Computed values

Within r²SCAN on r²SCAN+rVV10 geometries, HfS2 (P-3m1) with Ta replacing 11.1% of the Hf atoms, i.e. 1.7×10²¹ Ta atoms per cm³ (periodically doped bulk layered solid, neutral dopants, cell held at the pristine r2SCAN+rVV10 size and shape, no spin-orbit interaction) (remark: not checked against measurements) is found to have a mean energy of the minority-spin Ta d level in the conduction band (above the valence band edge) of 1.78 eV, a bottom of the minority-spin Ta d level in the conduction band (above the valence band edge) of 1.33 eV, a top of the minority-spin Ta d level in the conduction band (above the valence band edge) of 2.33 eV, a filling of the minority-spin Ta d level in the conduction band of 1.0 % and a share on Ta of the minority-spin Ta d level in the conduction band of 35 %.